{"formula": "CaCdBi", "sg": "I4/mmm, #139", "xc": "hybrid DFT (HSE06)", "calculated band gap [eV]": 0.0}
{"formula": "Cd2GeSiAs4", "sg": "I-4", "xc": "hybrid DFT (HSE06)", "calculated band gap [eV]": 0.9}
{"formula": "In2GaAl2As5", "sg": "I-4m2", "xc": "TPSSh", "calculated band gap [eV]": 1.2}
{"formula": "SrGaTaSe5", "sg": "C2/c", "xc": "M05-2X", "calculated band gap [eV]": 2.5}
{"formula": "Co7Ga", "sg": "Fm-3m, #225", "xc": "r²SCAN+rVV10", "calculated band gap [eV]": 0.0}
{"formula": "Ba3SrNb2O9", "sg": "P-3m1, #164", "xc": "evGW0@r²SCAN", "calculated band gap [eV]": 4.9}
{"formula": "CdI2-type vanadium diiodide", "xc": "r²SCAN+D3(BJ)", "calculated band gap [eV]": 2.0}
{"formula": "CaZrH6", "sg": "Fm-3m, #225", "xc": "GW (G₀W₀@r²SCAN)", "calculated band gap [eV]": 5.1}
{"formula": "KLa2NbO6", "sg": "C2/m, #12", "xc": "GW (G₀W₀@HSE06)", "calculated band gap [eV]": 5.9}
{"formula": "bixbyite aluminum oxide", "xc": "hybrid DFT (HSE06)", "calculated band gap [eV]": 7.4, "observed": "Al2O3 (phase not stated): band gap = 8.8 eV"}
{"formula": "CuAu-ordered Ga2AsP", "case": "(1+1) SL", "xc": "TASK", "calculated band gap [eV]": 2.1, "observed": "GaP0.5As0.5 (alloy, F-43m): band gap = 2.05 eV"}
{"formula": "LiCu6Ge", "sg": "P-6m2, #187", "case": "keeping the PdCu6Ge lattice", "xc": "r²SCAN-L", "calculated band gap [eV]": 0.0}
{"formula": "Mg2Sc3Cu", "sg": "P4/mmm, #123", "xc": "hybrid DFT (HSE06)", "calculated band gap [eV]": 0.0}
{"formula": "SnSi7", "sg": "I-42m", "case": "at 1 GPa", "xc": "PBE0", "calculated band gap [eV]": 1.6}
{"formula": "TiNi4Al5", "sg": "P4/mmm, #123", "xc": "DFT (PBEsol)", "calculated band gap [eV]": 0.0}
{"formula": "K2Li2SSe", "sg": "P4mm, #99", "xc": "hybrid DFT (HSE06)", "calculated band gap [eV]": 3.8}